DFT results

DFT-PBEsol run on V2Ni13 [P-1], neutral Ni vacancy (site 4 of 7), 30-atom cell finished: mean density of states in a window of roughly ±0.4 eV centred on EF = 1.292 states/eV per atom
HISS run on Ga3AlN2As2 [Pm], neutral Li interstitial defect (Li_i), supercell of 32 atoms finished: mean density of states in a window of roughly ±0.4 eV centred on EF = 0.086 states/eV per atom
r2SCAN+rVV10 run on monoclinic barium iridate [C2/m], Cu atom occupying an Ir lattice site (Cu_Ir) (site 2 of 4), substituted fraction x = 1/6 finished: mean density of states in a window of roughly ±0.4 eV centred on EF = 0.366 states/eV per atom, spin polarisation of the electronic states near the Fermi level = -42.58 %, net magnetic moment of the simulation cell (spin only) = 5.995 μ_B, highest spin moment of any atom = 0.829 μ_B
DFT-r2SCAN run on U2PN2 [P-3m1], Se atom occupying a P lattice site (Se_P), substituted fraction x = 1/6 finished: mean density of states in a window of roughly ±0.4 eV centred on EF = 0.877 states/eV per atom, spin polarisation of the electronic states near the Fermi level = 83.49 %, net magnetic moment of the simulation cell (spin only) = 19 μ_B, highest spin moment of any atom = 1.623 μ_B
DFT-HSE06 run on Zr4Co7Ge6 [Im-3m] finished: mean density of states in a window of roughly ±0.4 eV centred on EF = 0.447 states/eV per atom
HSEsol run on HfNi2B2 [I4/mmm] finished: mean density of states in a window of roughly ±0.4 eV centred on EF = 0.357 states/eV per atom
r2SCAN+D3(BJ)-ATM run on Sc4CSb2 [I4/mmm], neutral H interstitial defect (H_i), supercell of 35 atoms finished: mean density of states in a window of roughly ±0.4 eV centred on EF = 0.673 states/eV per atom
MS-B86bl run on CsCl-type RuSi [Pm-3m], Ti substituting for Si, 1 in 16 finished: mean density of states in a window of roughly ±0.4 eV centred on EF = 0.142 states/eV per atom
DFT-HSE06 run on Pt9In2Bi [P4/mmm], Sn atom occupying a Bi lattice site (Sn_Bi), substituted fraction x = 1/4 finished: mean density of states in a window of roughly ±0.4 eV centred on EF = 0.399 states/eV per atom
DFT-PBEsol run on Y2PTe [Cmcm] finished: mean density of states in a window of roughly ±0.4 eV centred on EF = 0.383 states/eV per atom
TM run on Au3SnBi2 [Fmmm] finished: mean density of states in a window of roughly ±0.4 eV centred on EF = 0.459 states/eV per atom
vdW-DF2 run on Ca3Ir2Ge4 [C2/m] finished: mean density of states in a window of roughly ±0.4 eV centred on EF = 0.434 states/eV per atom
optB88-vdW run on B20 nickel monosilicide, Ga atom occupying a Si lattice site (Ga_Si), Ga doping level: 12.5% finished: mean density of states in a window of roughly ±0.4 eV centred on EF = 0.328 states/eV per atom
r2SCAN+D3(BJ)-ATM run on BaInAs [Pnma], P atom occupying an As lattice site (P_As), P doping level: 25% finished: mean density of states in a window of roughly ±0.4 eV centred on EF = 0.180 states/eV per atom
DFT-r2SCAN run on SrPd4Si2 [P42/mnm] finished: mean density of states in a window of roughly ±0.4 eV centred on EF = 0.440 states/eV per atom
DFT-r2SCAN run on Hf3Cu [P4/mmm], Zn atom occupying a Cu lattice site (Zn_Cu), substituted fraction x = 1/8 finished: mean density of states in a window of roughly ±0.4 eV centred on EF = 0.870 states/eV per atom
DFT-r2SCAN run on WAl5 [P6322], Nb atom occupying an Al lattice site (Nb_Al) (site 3 of 3), substituted fraction x = 1/30 finished: mean density of states in a window of roughly ±0.4 eV centred on EF = 0.244 states/eV per atom
rMS-RPBEl run on AuAg8In3 [P3m1], neutral In-on-Au antisite (In_Au), supercell of 48 atoms (remark: doubtful) finished: mean density of states in a window of roughly ±0.4 eV centred on EF = 0.248 states/eV per atom
DFT-HSE06 run on Sc5GeTe5 [C2/m] finished: mean density of states in a window of roughly ±0.4 eV centred on EF = 0.247 states/eV per atom
DFT-HSE06 run on V6IrGe [Pm-3] finished: mean density of states in a window of roughly ±0.4 eV centred on EF = 0.655 states/eV per atom
HISS run on Y2Sc2CSb2 [I4/mmm], Bi substituting for Sb, 1 in 10 finished: mean density of states in a window of roughly ±0.4 eV centred on EF = 0.599 states/eV per atom
HSE12s run on La9AlSn2 [P4/mmm] finished: mean density of states in a window of roughly ±0.4 eV centred on EF = 1.006 states/eV per atom
HSE03 run on In2AlSb3 [P1] finished: mean density of states in a window of roughly ±0.4 eV centred on EF = 0.350 states/eV per atom
SOGGA run on Ge3C2 [I-4m2] finished: mean density of states in a window of roughly ±0.4 eV centred on EF = 0.107 states/eV per atom
optB88-vdW run on Mg2AuIn [P4/mmm] finished: mean density of states in a window of roughly ±0.4 eV centred on EF = 0.346 states/eV per atom
DFT-PBEsol run on Zr2GaN [P63/mmc], Hf substituting for Zr, 1 in 16 finished: mean density of states in a window of roughly ±0.4 eV centred on EF = 0.351 states/eV per atom
DFT (LDA) run on titanium arsenide (TiAs) [P213] finished: mean density of states in a window of roughly ±0.4 eV centred on EF = 0.531 states/eV per atom
r2SCAN+rVV10 run on dititanium nitride (Ti2N) [P-3m1], neutral native Ti interstitial (Ti_i), supercell of 27 atoms finished: mean density of states in a window of roughly ±0.4 eV centred on EF = 0.703 states/eV per atom
DFT-HSE06 run on Y6AsN2S2 [C2/m], Ti substituting for Y (site 1 of 2), 1 in 24 finished: mean density of states in a window of roughly ±0.4 eV centred on EF = 0.338 states/eV per atom
DFT-HSE06 run on BaPtSnGe2 [I4mm], neutral O interstitial, 25-atom cell finished: mean density of states in a window of roughly ±0.4 eV centred on EF = 0.301 states/eV per atom
DFT-HSE06 run on L12 Fe3Pt [Pm-3m], Nb substituting for Pt, 1 in 8 finished: mean density of states in a window of roughly ±0.4 eV centred on EF = 0.394 states/eV per atom, spin polarisation of the electronic states near the Fermi level = -53.07 %, net magnetic moment of the simulation cell (spin only) = 74.11 μ_B, highest spin moment of any atom = 3.207 μ_B
GAM run on Ba2PdCuAl6 [R-3m], Sr atom occupying a Ba lattice site (Sr_Ba), substituted fraction x = 1/8 finished: mean density of states in a window of roughly ±0.4 eV centred on EF = 0.318 states/eV per atom